| Crystal | Symmetry | Theory | Spectral width of the hyperbolic regime [eV] | Mean interband ε″ (800–2500 nm) |
|---|---|---|---|---|
| YMg6Ni6 | Immm | r²SCAN | 0.00 | 41 |
| Sc5Ir2Au2 | Cmce, No. 64 | r²SCAN | 0.00 | 39 |